Simulation summary

According to r2SCAN on r2SCAN+rVV10 geometries, a substrate-free Hf0.5Zr0.5O2 film 5 cation layers thick, cut parallel to the (-111) plane of the monoclinic P21/c crystal (layer-by-layer Hf/Zr alternation, 2 O-to-NH substitution(s) per surface in a 44 Å² cell) (remark: not checked against measurements) has a surface energy (mean of both faces, relative to the crystal and free NH3 and H2O at 0 K) of 1.94 J/m2, an energy relative to the bulk monoclinic (P21/c) phase and free NH3 and H2O at 0 K of 531.5 meV per cation and an energy change from the bare film (per O replaced by NH, taking up NH3 and giving off H2O, negative if favorable) of 1.016 eV. At the r2SCAN on r2SCAN+rVV10 geometries level, a substrate-free HfO2 film 6 cation layers thick, cut parallel to the (001) plane of the monoclinic P21/c crystal (surface loading of 2 H2O for every 26 Å² of each face) (remark: the same calculation in r2SCAN+rVV10 missed its lab check) shows a surface energy (mean of both faces, relative to the crystal and free H2O at 0 K) of -0.08 J/m2 and an energy change from the bare film (per H2O taken up, negative if favorable) of -1.523 eV. According to one-shot HSE06 on r2SCAN+rVV10 orbitals and geometries, an isolated slab with 5 metal-atom layers built from bulk ferroelectric Pca21 ZrO2 in the (111) orientation (bulk polarization along c, N in place of O on the positive termination and H⁺ bound to the negative one, 1 of each per 46 Å² cell) (remark: not checked against measurements) has a surface energy (mean of both faces, relative to the crystal and free NH3 and H2O at 0 K) of 1.34 J/m2, an energy relative to the bulk monoclinic (P21/c) phase and free NH3 and H2O at 0 K of 445.2 meV per cation, an energy of the crystal that it was cut from relative to the bulk monoclinic (P21/c) phase of 62.4 meV per cation and an energy change from the bare film (per pair of charges put on the faces, taking up NH3 and giving off H2O, negative if favorable) of 0.543 eV.